Computed values

Task: estimate the DFT (r2SCAN) result for Ru substitutionals on Si sites at the (011) TB in C54 TiSi2 (solute coverage 3.53 nm⁻², axes a < b < c).
Answer: shortest ruthenium-silicon distance 2.40 Å, shortest ruthenium-titanium distance 2.54 Å, QTAIM (Bader) atomic charge of the Ru solute -1.01 e and normal expansion relative to the clean grain boundary 0.04 Å